{"compound": "surface formed when 3.4 Cl atoms per nm² are added to clean Si(100) with p(2×2) dimer buckling", "system": "recoil ejection of Cl from the surface, outermost Cl coordinated to 1 Si of the surface, one run after a 5.085 eV kick straight out along the normal, lateral cell area 1.18 nm², 0 K", "method": "r2SCAN molecular dynamics", "normal translational energy E_n of Cl at time 10.14 fs [eV]": 4.11, "normal translational energy E_n of Cl at time 22.5 fs [eV]": 2.75, "normal translational energy E_n of Cl at time 37.86 fs [eV]": 1.66, "normal translational energy E_n of Cl at time 57.89 fs [eV]": 0.93, "normal translational energy E_n of Cl at time 81.65 fs [eV]": 0.61}